At the r²SCAN+D3(BJ) level, tetragonal LaAgTa2O7 (I-4m2) shows an average electron effective mass of 0.54 mₑ. According to r²SCAN+D3(BJ), monoclinic SiBr4 (P2_1/c) has an average electron effective mass of 0.73 mₑ. According to rev-vdW-DF2, tetragonal ordered Hf0.25Zr0.5Ti0.25O2 (I-42m) (+1.5% uniaxial strain parallel to [110]) (remark: doubtful) has an average electron effective mass of 2.87 mₑ. According to PBEsol+D3(BJ), orthorhombic ordered Mg0.25Cd0.25Zn0.5O (Amm2) (under biaxial strain of +1.2% in the (001) plane) has an average electron effective mass of 0.17 mₑ. According to r²SCAN, monoclinic ZrPtS4 (P2/m) has an average electron effective mass of 0.42 mₑ. At the PBEsol+D3(BJ) level, tetragonal RbLiS (P4/nmm) shows an average electron effective mass of 0.32 mₑ. According to GGA-PBEsol, tetragonal ordered Ge0.5Si0.5O2 (I4_1md) (+1.5% uniaxial strain parallel to [001]) has an average electron effective mass of 0.33 mₑ. According to r²SCAN, rhombohedral NaAuC2N2 (R-3) (under biaxial strain of -1% in the (0001) plane) has an average electron effective mass of 0.24 mₑ. At the GGA-PBE level, monoclinic ordered Hf0.5Ti0.5O2 (Pc) (-1% uniaxial strain parallel to [100]) (remark: doubtful: the differences between the cells may be largely numerical noise or rounding) shows an average electron effective mass of 2.04 mₑ. At the GGA-PBEsol level, monoclinic LiCu3Al4O8 (C2) shows an average electron effective mass of 0.62 mₑ. According to GGA-PBEsol, monoclinic MgSnAl4O8 (C2/m) has an average electron effective mass of 0.64 mₑ. According to PBE+D2, a sheet of InS (-0.8% uniaxial strain in its plane, at right angles to a shortest lattice vector) has an average electron effective mass of 0.24 mₑ. At the GLLB-SC level, orthorhombic GaB3N3P (Pmm2) (remark: doubtful) shows an average electron effective mass of 0.65 mₑ. At the GGA-PBE level, monoclinic PbHfO3 (Cm) (remark: doubtful) shows an average electron effective mass of 1.45 mₑ. According to GGA-PBEsol, orthorhombic PbHgSSe (Pmm2) (remark: doubtful: the gap is so narrow that the bands may be inverted) has an average electron effective mass of 0.24 mₑ. According to GFN1-xTB (tight binding), 2H-WSe2 (P6_3/mmc) (under biaxial strain of -0.5% in the (0001) plane) has an average electron effective mass of 0.53 mₑ. Measurements on Si3N4 (amorphous) find an electron mass of 0.5 m_e (film, approximate value). According to BLYP, gamma-Si3N4 (biaxially strained by +1.6% in the (110) plane, cell otherwise fixed) has an average electron effective mass of 0.39 mₑ. According to GGA-PBEsol, GeZrO4 (Cmmm) has an average electron effective mass of 0.37 mₑ. At the GGA-PBEsol level, hexagonal LiO (P6_3/mmc) (under biaxial strain of +0.75% in the (0001) plane) shows an average electron effective mass of 0.90 mₑ. According to MS2, an isolated sheet of ordered In0.75Ga0.25Se0.75S0.25 has an average electron effective mass of 0.23 mₑ. At the GGA-PBE level, InAl2P3 (P3m1) (-3.6% biaxial strain in the (0001) plane) shows an average electron effective mass of 0.33 mₑ. According to revTPSS, LiBiO3 (R-3) has an average electron effective mass of 0.34 mₑ. At the GGA-PBEsol level, trigonal Cd2MgSe3 (P3m1) (+3% uniaxial strain parallel to [1-100]) shows an average electron effective mass of 0.09 mₑ. At the GGA-PBE level, monoclinic ordered Sn0.25Ge0.75Se0.75Te0.25 (Pm) (remark: doubtful) shows an average electron effective mass of 0.25 mₑ. At the GFN1-xTB (tight binding) level, tetragonal ordered Sn0.1Si0.4Ge0.5 (I-4) (+1.6% axial strain along [001] at fixed cross-section) shows an average electron effective mass of 0.29 mₑ. According to GGA-PBEsol, orthorhombic ordered Mg0.5Zn0.5O (Pmc2_1) (+1.6% axial strain along [100] at fixed cross-section) has an average electron effective mass of 0.26 mₑ. At the GGA-PBE level, YInGeSiO7 (P1) (+1% biaxial strain in the (001) plane) shows an average electron effective mass of 0.40 mₑ. At the mBJ level, orthorhombic Ga3PAs2 (Cmc2_1) shows an average electron effective mass of 0.19 mₑ. According to r²SCAN+D4, rhombohedral ordered ZnS0.8Se0.2 (R3m) has an average electron effective mass of 0.18 mₑ. According to GGA-PBEsol, Cs2HgS2 (Pbam) (+1.2% biaxial strain in the (010) plane) has an average electron effective mass of 0.53 mₑ. At the GGA-PBEsol level, cubic LiGaC (F-43m) shows an average electron effective mass of 0.29 mₑ. According to WC, trigonal ZrSi7C8 (P3m1) has an average electron effective mass of 1.02 mₑ.